Simulation summary

## CsBa2W2ReO12 (P2/c)
DFT-r2SCAN results
enthalpy of formation: -2.59 eV/atom

## monoclinic In2P2Se3S5 (Cm)
HSE06+D3 results
enthalpy of formation: -0.41 eV/atom

## ScZrCo2Si2 (Pmn21)
DFT-r2SCAN results
enthalpy of formation: -0.81 eV/atom

## orthorhombic Ru2SnTe (Pmn2_1)
r2SCAN+rVV10 results
enthalpy of formation: -0.05 eV/atom

## tetragonal Fe7Al (I4/mmm)
DFT-r2SCAN results
enthalpy of formation: -0.10 eV/atom

## tetragonal In4N3 (P-4m2)
r2SCAN+rVV10 results
enthalpy of formation: -0.08 eV/atom

## trigonal Sr6Mg13Sb13 (P-3)
DFT-r2SCAN results
enthalpy of formation: -0.88 eV/atom

## rhombohedral LuPaO4 (R-3m)
DFT-HSE06 results
enthalpy of formation: -3.83 eV/atom

## monoclinic Mn5O4 (Cm)
DFT-r2SCAN results
enthalpy of formation: -1.54 eV/atom

## monoclinic Ir3Pd13Sb16 (P2/m)
DFT-r2SCAN results
enthalpy of formation: -0.39 eV/atom

## tetragonal Y3Sb5O12 (P4mm)
DFT-r2SCAN results
enthalpy of formation: -2.28 eV/atom

## trigonal NiPt2 (P-3m1)
DFT-r2SCAN results
enthalpy of formation: -0.14 eV/atom